First-principles data

BaBiNiO6 (space group P312, no. 149), on the lattice of BaPtBiO6
functional: DFT (r2SCAN)
net spin moment: 0.1 μ_B/atom

CrMn2Se4 (space group P-42m, no. 111), on the lattice of Cu2CrSe4
functional: M06-SX
remark: doubtful
theoretical band-gap energy: 0.0 eV

AgS2Sb (space group Pnma, no. 62), +0.5% biaxial strain in the (010) plane
functional: DFT (PBEsol)
hole effective mass (harmonic mean over directions): 1.708 m₀
strain energy per atom: 0.234 meV per atom
average in-plane stress (tensile positive): 0.385 GPa

SeZn (space group P63/mmc, no. 194)
functional: hybrid DFT (HSE06)
remark: doubtful: it includes the strain energy of another functional's geometry
relative energy (rocksalt phase = 0): 3.01 meV per atom

Al2Hf6O (space group P-3m1, no. 164)
functional: DFT (PBEsol)
average volume per atom: 18 A^3/atom

GeTa2Se4 (space group C2/m)
functional: PET-OMat-S (machine-learned potential)
remark: without LO-TO splitting
highest phonon wavenumber at q = 0 (without LO–TO splitting): 249 cm⁻¹

rhombohedral InSe, -2.4% biaxial strain in the (10-10) plane
functional: rev-vdW-DF2
remark: doubtful: the gap is so narrow that the bands may be crossed or inverted
theoretical Eg^dir: 0.128 eV
lab value: unstrained InSe (rhombohedral, R3m): smallest direct gap 1.35 eV

FO2RbSe (space group P21/m, no. 11), -1.6% biaxial strain in the (001) plane
functional: HSE03
theoretical band-gap energy: 4.9 eV

Cd3Zn2Se3Te2 (space group Cm)
functional: vdW-DF-cx
hole effective mass (harmonic mean over directions): 0.434 m₀

Ba2O6TlV (space group R-3, no. 148)
functional: DD-r²SCANH
theoretical band-gap energy: 3.0 eV

BaCu2Si (space group Pmmn, no. 59)
functional: MACE-MPA-0 (machine-learned potential)
formation energy from the elements: -0.3 eV/atom

AlGaS2Se (space group Cmc21, no. 36), +1.6% biaxial strain in the (010) plane
functional: rev-vdW-DF2
average volume per atom: 21 A^3/atom

Hg3SSe5Zn3 (space group P3m1, no. 156), +3.6% biaxial strain in the (0001) plane, other dimensions held
functional: hybrid DFT (HSE06)
theoretical Eg^dir: 0.542 eV

Co3Pd5Ti (space group Imm2, no. 44)
functional: DFT (r2SCAN)
average volume per atom: 14 A^3/atom

SbSe2 (space group C2/m, no. 12), +2% biaxial strain in the (001) plane
functional: rev-vdW-DF2
strain energy per atom: 3.030 meV per atom
average in-plane stress (tensile positive): 0.864 GPa

Hf2S4Se2Zr (space group P-3m1, no. 164)
functional: SevenNet-0+D3(BJ) (machine-learned potential)
formation energy from the elements: -1.6 eV/atom